Computed values

* gaseous SnHI3, name: hydridotriiodotin: binary-encounter-Bethe (BEB) theory on Hartree-Fock orbitals with an ωB97M-V threshold (remark: not checked against measurements) maximum total electron-impact ionization cross section 19.3 Å², electron energy E_max at peak ionization cross section 54 eV
* gaseous SiH2Br2, name: dibromosilane: binary-encounter-Bethe (BEB) theory on Hartree-Fock orbitals with an ωB97M-V threshold (remark: not checked against measurements) maximum total electron-impact ionization cross section 11.4 Å², electron energy E_max at peak ionization cross section 62 eV
* gaseous IrO2H, name: hydridodioxoiridium: binary-encounter-Bethe (BEB) theory on Hartree-Fock orbitals with an ωB97M-V threshold (remark: not checked against measurements; Hartree-Fock's electronic state may differ from DFT's) maximum total electron-impact ionization cross section 7.24 Å², electron energy E_max at peak ionization cross section 94 eV
* gaseous Ge(OMe)2, name: dimethoxogermanium: binary-encounter-Bethe (BEB) theory on Hartree-Fock orbitals with an ωB97M-V threshold (remark: not checked against measurements) maximum total electron-impact ionization cross section 11.6 Å², electron energy E_max at peak ionization cross section 80 eV
* gaseous WCl6, name: tungsten hexachloride: binary-encounter-Bethe (BEB) theory on Hartree-Fock orbitals with an ωB97M-V threshold (remark: not checked against measurements; Hartree-Fock's electronic state may differ from DFT's) maximum total electron-impact ionization cross section 21.6 Å², electron energy E_max at peak ionization cross section 73 eV
* gaseous SiCl3(OtBu), name: (tert-butoxy)trichlorosilane: binary-encounter-Bethe (BEB) theory on Hartree-Fock orbitals with an ωB97M-V threshold (remark: not checked against measurements) maximum total electron-impact ionization cross section 22.3 Å², electron energy E_max at peak ionization cross section 77 eV
* gaseous MnO, name: manganese monoxide: binary-encounter-Bethe (BEB) theory on Hartree-Fock orbitals with an ωB97M-V threshold (remark: not checked against measurements; its ionization threshold is unsure; Hartree-Fock's electronic state may differ from DFT's) maximum total electron-impact ionization cross section 4.62 Å², electron energy E_max at peak ionization cross section 87 eV
* gaseous Si(nPr)(OMe), name: methoxo(propyl)silicon: binary-encounter-Bethe (BEB) theory on Hartree-Fock orbitals with an ωB97M-V threshold (remark: not checked against measurements) maximum total electron-impact ionization cross section 15.8 Å², electron energy E_max at peak ionization cross section 73 eV